DFT results

nickel monosilicide (NiSi) (space group #62), nickel–silicon divacancy by PBEsol (remark: the same calculation in r2SCAN missed its lab check on diffusion in compounds) → migration barrier (along a) 1.02 eV, activation energy of diffusion, formation plus migration (along a, stoichiometric crystal at 300 °C) 3.60 eV, migration barrier (along b) 0.77 eV, activation energy of diffusion, formation plus migration (along b, stoichiometric crystal at 300 °C) 3.35 eV
diffusion of the Si vacancy in bulk C11b WSi2 by RPBE (remark: not checked against measurements) → migration barrier 0.62 eV
RuTi (space group #221), vacancy-assisted W migration, substituting for Ru, as a complex with a vacant Ru site by PBEsol on r²SCAN geometries (remark: not checked against measurements; an upper bound; activation energies built on it missed their lab check) → migration barrier (in all three dimensions) 4.24 eV, top of the highest hop in which the guest moves (above the lowest guest-vacancy pair) 3.71 eV
single palladium adatom on the palladium/silicon-terminated (10-10) face of Fe2P-structured Pd2Si, ideal surface with the energetically preferred termination by RPBE (remark: the same calculation in r2SCAN missed its lab check on pure metals' adatoms; the crystal distorts easily, so it may depend on the cell) → migration barrier (along [001]) 0.71 eV, activation energy of diffusion, formation plus migration (along [001], stoichiometric crystal at 300 °C) 0.86 eV
Al vacancy on Al-terminated fluorite AuAl2(111), ideal surface with the energetically preferred termination by r2SCAN (remark: this method missed its lab check on pure metals' adatoms; this ideal face wouldn't be stable in equilibrium) → migration barrier 0.90 eV, activation energy of diffusion, formation plus migration (stoichiometric crystal at 300 °C) 1.22 eV
zirconium nitride (ZrN) (space group #225), Li_i migration by PBEsol on r²SCAN geometries (remark: not checked against measurements) → migration barrier (in all three dimensions) 1.48 eV, solution energy at the highest saddle (against bulk Li) 5.52 eV
Ni2Al3 (space group P-3m1), interstitial Ni by RPBE (remark: the same calculation in r2SCAN missed its lab check on diffusion in compounds; a lower path may exist) → migration barrier (along c) 4.59 eV, activation energy of diffusion, formation plus migration (along c, stoichiometric crystal at 300 °C) 5.11 eV
N3Ta4 (space group #139), vacancy-assisted Al migration, ordered compound, not a random alloy, X_Ta–V_Ta pair (X = migrating atom) by optB86b-vdW on r²SCAN geometries (remark: not checked against measurements; activation energies built on it missed their lab check) → migration barrier (within the (001) plane) 3.74 eV, upper bound on the migration barrier (in all three dimensions) 4.68 eV, top of the highest hop in which the guest moves (above the lowest guest-vacancy pair) 1.72 eV
beta-gallium oxide, Pt_i migration, path: the lowest for long-range travel along one line, charge 0 by HSE06 (remark: not checked against measurements) → migration barrier 0.89 eV, migration volume (positive if pressure raises the barrier) 2.4 Å³, slope of the migration barrier with tensile biaxial strain in the (001) plane -45 meV/%, slope of the migration barrier with tensile strain under uniaxial stress along [100] -11 meV/%
C54 titanium disilicide, V_Ti-mediated Ru_Ti diffusion, path: the lowest for long-range travel along one line by RPBE (remark: not checked against measurements) → migration barrier 3.97 eV
TaSi2 (space group P6222), Co migration by the interstitial mechanism by RPBE on r²SCAN geometries (remark: not checked against measurements) → migration barrier (along [100]) 2.55 eV, migration barrier (in all three dimensions) 2.69 eV, solution energy at the highest saddle (against bulk Co) 3.65 eV
rutile germanium dioxide, F_i migration, path: the lowest for long-range travel along one line, charge +1 by r2SCAN (remark: not checked against measurements) → migration barrier 1.63 eV
trinickel silicide (Ni3Si) (space group #221), Si vacancy by r2SCAN (remark: this method missed its lab check on diffusion in compounds; uses lower magnetic states in which it wasn't relaxed) → migration barrier 2.30 eV, activation energy of diffusion, formation plus migration (stoichiometric crystal at 300 °C) 4.33 eV
zircon-type ZrSiO4, C_i migration, path: the lowest for long-range travel along one line, charge +4 by HSE06 (remark: not checked against measurements) → migration barrier 2.10 eV
diffusion of the Si self-interstitial in bulk B20 CoSi by RPBE+D4 (remark: the same calculation in r2SCAN missed its lab check; the defect's lowest form includes an antisite, and might come apart) → migration barrier 0.70 eV
pentatitanium trisilicide (Ti5Si3) (space group #193), vacancy-assisted Ta migration, substituting for Ti, as a complex with a vacant Ti site by PBEsol on r²SCAN geometries (remark: not checked against measurements; activation energies built on it missed their lab check) → migration barrier (along [001]) 3.11 eV, upper bound on the migration barrier (in all three dimensions) 3.86 eV, top of the highest hop in which the guest moves (above the lowest guest-vacancy pair) 2.10 eV
hafnium oxide (HfO2) (space group #29), As_i migration, path: the lowest for long-range travel along one line, charge -1 by PBEsol (remark: not checked against measurements) → migration barrier 0.56 eV
3C-silicon carbide, V_Si-mediated N_Si diffusion, path: the lowest for long-range travel, charge -1 by HSE06 (remark: not checked against measurements) → migration barrier 6.16 eV
ditungsten nitride (W2N) (space group #141), Ti_i migration by RPBE on r²SCAN geometries (remark: not checked against measurements; the host's order may not be its lowest; a lower, disordered structure isn't counted) → migration barrier (along [100]) 1.43 eV, migration barrier (in all three dimensions) 1.71 eV, solution energy at the highest saddle (against bulk Ti) 6.29 eV
diffusion of the Co self-interstitial in bulk CoSi2 by PBEsol (remark: the same calculation in r2SCAN missed its lab check) → migration barrier 2.58 eV
nickel monoaluminide (NiAl) (space group #221), vacancy-assisted Fe migration, substituting for Al, as a complex with a vacant Al site by optB86b-vdW on r²SCAN geometries (remark: not checked against measurements; activation energies built on it missed their lab check) → migration barrier (in all three dimensions) 2.19 eV, top of the highest hop in which the guest moves (above the lowest guest-vacancy pair) 2.19 eV
α-Al2O3 (space group R-3c), C migration by the vacancy mechanism, path: the lowest for long-range travel, on O's site, paired with a vacancy of O, charge -2 by HSE06 (remark: not checked against measurements) → migration barrier 4.93 eV
AlN2Ti (space group #141), vacancy-assisted Ag migration, ordered compound, not a random alloy, X_N–V_N pair (X = migrating atom) by r2SCAN (remark: not checked against measurements; activation energies built on it missed their lab check) → migration barrier (within the (001) plane) 3.70 eV, upper bound on the migration barrier (in all three dimensions) 4.06 eV, top of the highest hop in which the guest moves (above the lowest guest-vacancy pair) 1.81 eV
surface vacancy in fcc Al(111), larger supercell (150 sites), unreconstructed surface by PBEsol (remark: the same calculation in r2SCAN missed its lab check on pure metals' adatoms) → migration barrier 0.51 eV
adsorbed Si atom on Si-terminated Ta2Si(211) (CuAl2 structure), as-cleaved surface cell kept, top atoms shifted to the lowest minimum found by RPBE (remark: the same calculation in r2SCAN missed its lab check on pure metals' adatoms; a lower path may exist; this form of the face wouldn't be stable in equilibrium) → migration barrier (across [-111]) 1.63 eV
3C-silver, V_Ag-mediated Si_Ag diffusion, path: the lowest for long-range travel by RPBE → migration barrier 0.38 eV
iridium (Ir) (space group #225), vacancy-assisted Ti migration, substituting for Ir, as a complex with a vacant Ir site by optB86b-vdW on r²SCAN geometries (remark: not checked against measurements; a lower, disordered structure isn't counted) → migration barrier (in all three dimensions) 2.58 eV, top of the highest hop in which the guest moves (above the lowest guest-vacancy pair) 1.68 eV, solute-vacancy binding energy (positive if they attract) -0.12 eV
NbB2 (space group P6/mmm), Cu migration by the vacancy mechanism, on Nb's site, paired with a vacancy of Nb by r2SCAN (remark: not checked against measurements; the ideal crystal is unstable in this method; activation energies built on it missed their lab check) → migration barrier (within the (001) plane) 5.13 eV, upper bound on the migration barrier (in all three dimensions) 8.10 eV, top of the highest hop in which the guest moves (above the lowest guest-vacancy pair) 5.13 eV
zirconium diboride (ZrB2) (space group #191), vacancy-assisted Cu migration, substituting for Zr, as a complex with a vacant Zr site by HSE06 on r²SCAN geometries (remark: not checked against measurements; an upper bound; a hybrid on so coarse a k-mesh is unreliable in a metal; activation energies built on it missed their lab check) → migration barrier (within the (001) plane) 4.19 eV
zirconium monosilicide (ZrSi) (space group #63), Si vacancy by RPBE (remark: the same calculation in r2SCAN missed its lab check on diffusion in compounds) → migration barrier (along a) 3.62 eV, activation energy of diffusion, formation plus migration (along a, stoichiometric crystal at 300 °C) 5.72 eV, migration barrier (along c) 0.71 eV, activation energy of diffusion, formation plus migration (along c, stoichiometric crystal at 300 °C) 2.81 eV
bcc tantalum, B_i migration, path: the lowest for long-range travel by RPBE → migration barrier 1.04 eV
TiC (space group Fm-3m), Co migration by the interstitial mechanism by HSE06 on r²SCAN geometries (remark: not checked against measurements; a hybrid on so coarse a k-mesh is unreliable in a metal) → migration barrier (in all three dimensions) 1.70 eV